Computed values

formula	space group	case	measured	functional	remark	ionization potential [eV]
scandium aluminate (ScAlO3)	No. 12	(001)-oriented surface, film thickness 11.5 Å	-	DFT-PBE	-	6.45
lanthanum tantalate (LaTaO4)	No. 13	(010)-oriented surface, film thickness 17.0 Å	-	DFT-PBEsol	-	6.83
BaSrCuO3	No. 44	(010)-oriented surface, film thickness 8.1 Å	-	DFT-PBEsol	-	3.39
Zn5Se2Te3	R3m	(11-20) surface, 6.3 Å film	-	DFT-PBEsol	-	5.36
phenacite-type germanium(IV) nitride	-	(0001)-oriented surface, film thickness 6.2 Å	-	DFT-PBE	-	6.21
SnBiSbS4	No. 160	isolated sheet, 1 ML	-	rev-vdW-DF2	doubtful	6.13
PbSnS2	Pmc21	(110) surface, 8.9 Å film	-	DFT-PBE	-	4.81
PbGeBr2I2	No. 10	isolated sheet, 1 ML	-	HSE03	-	6.84
4H-zinc(II) sulfide	No. 186	(11-20)-oriented surface, film thickness 5.7 Å	ZnS (phase not stated): ionisation energy 7.5 eV (photothreshold)	HSE06@PBE	-	6.98
AlTaO4	C2/m	(100) surface, 17.4 Å film	-	DFT-r2SCAN	-	7.86
antimony(III) sulfide (Sb2S3)	No. 62	isolated sheet, 2-layer slab	-	DFT (LDA)	-	5.50
CdMnTe2	No. 160	(11-20)-oriented surface, film thickness 6.9 Å	-	DFT-PBE	not the ground state	4.66
ordered GaTe0.5Se0.5	No. 164	isolated sheet, 1 ML	-	r²SCAN+D3(BJ)	doubtful	5.68
boron antimonide (BSb)	-	Ge at the B position (Ge_{B}) in a sheet, 1 out of 16	-	PW91	doubtful	4.52
CdAs	No. 61	(001)-oriented surface, film thickness 12.2 Å	-	DFT-PBE	-	4.49
ordered W0.5Mo0.5S2	No. 59	isolated sheet, 3-layer slab	-	PBE+D3(BJ)	-	5.24